First-principles data

As42Se35Te23 glass by r2SCAN+rVV10 (remark: a learned potential made the glass) => Born effective charge averaged over As atoms 1.31 e, Born effective charge averaged over Se atoms -1.30 e, Born effective charge averaged over Te atoms -0.44 e
Hf0.85Zr0.15O2 glass by r2SCAN+rVV10 (remark: a learned potential made the glass; this method failed its lab check; its conductivities tend to be low) => thermal conductivity at 600 K from Allen-Feldman theory 1.05 W/(m K)
Al0.6Zr0.4O1.7 glass by r2SCAN+rVV10 (remark: a learned potential made the glass) => minimum thermal conductivity κ_min at 300 K from the Cahill model 1.3 W/(m K), Cahill-Pohl minimum thermal conductivity at high temperature 1.6 W/(m K), longitudinal speed of sound 6.88 km/s, shear sound velocity 3.71 km/s
O0.5714In0.1429Ga0.1429Zn0.1429 glass, indium vacancy (VIn), arithmetic mean over sites by HSE06 hybrid DFT (remark: this method failed its lab check; a learned potential made the glass) => effective electron–electron correlation energy U (charge state -2) -0.82 eV
amorphous Sn54Al27Ga10In9 oxide by r2SCAN+rVV10 (remark: a learned potential made the glass) => mass density ρm 5.847 g/cm³, Young's modulus E 136.254 GPa, average number of nearest neighbors per cation 5.451, average bond length 2.005 Å, formation energy E_f -2.134 eV per atom
amorphous Ge24Se76 by HSE06 hybrid DFT (remark: a learned potential made the glass) => calculated band gap excluding tail states 2.441 eV
SiAlOxNy glass (Si:Al = 95:5, O:N = 48:52) by r2SCAN+rVV10 (remark: a learned potential made the glass) => Born effective charge averaged over Al atoms 2.76 e, Born effective charge averaged over N atoms -2.22 e, Born effective charge averaged over O atoms -1.86 e, Born effective charge averaged over Si atoms 3.24 e
Ge26Se38Te36 glass by r2SCAN with HSE06's shift (remark: a learned potential made the glass) => refractive index at a wavelength of 1550 nm 3.212
Si0.37La0.36Hf0.27O1.82 glass by r2SCAN+rVV10 (remark: a learned potential made the glass) => Born effective charge averaged over Hf atoms 4.69 e, Born effective charge averaged over La atoms 4.09 e, Born effective charge averaged over O atoms -2.17 e, Born effective charge averaged over Si atoms 3.32 e
amorphous Si41Al36Y23 oxynitride with 39% N by r2SCAN meta-GGA (remark: a learned potential made the glass) => energy of formation -2.425 eV per atom
As9S85Se6 glass by r2SCAN+rVV10 (remark: a learned potential made the glass; this method failed its lab check; its conductivities tend to be low) => thermal conductivity at 100 K from Allen-Feldman theory 0.140 W/(m K), thermal conductivity at 150 K from Allen-Feldman theory 0.148 W/(m K), thermal conductivity at 200 K from Allen-Feldman theory 0.152 W/(m K), thermal conductivity at 250 K from Allen-Feldman theory 0.154 W/(m K), thermal conductivity at 400 K from Allen-Feldman theory 0.157 W/(m K), thermal conductivity at 500 K from Allen-Feldman theory 0.157 W/(m K)
amorphous Ge43Te36S21 by r2SCAN with HSE06's shift (remark: a learned potential made the glass; this method failed a lab check: Tauc gap, between like materials) => calculated Tauc bandgap Eg 0.695 eV
amorphous Zr44Hf37Ta19 oxide by r2SCAN+rVV10 (remark: a learned potential made the glass) => Born effective charge averaged over Hf atoms 5.11 e, Born effective charge averaged over O atoms -2.54 e, Born effective charge averaged over Ta atoms 5.86 e, Born effective charge averaged over Zr atoms 5.24 e
amorphous Al57Si19Lu15Ba9 oxide by r2SCAN meta-GGA (remark: a learned potential made the glass) => DC dielectric constant 8.393
amorphous Si61Al15Zr13B11 oxynitride with 45% N by r2SCAN+rVV10 (remark: a learned potential made the glass) => Born effective charge averaged over Al atoms 2.85 e, Born effective charge averaged over B atoms 2.12 e, Born effective charge averaged over N atoms -2.31 e, Born effective charge averaged over O atoms -1.99 e, Born effective charge averaged over Si atoms 3.32 e, Born effective charge averaged over Zr atoms 4.47 e
Si0.64Y0.36O1.82 glass by HSE06 hybrid DFT (remark: a learned potential made the glass) => calculated bandgap with tail states 5.918 eV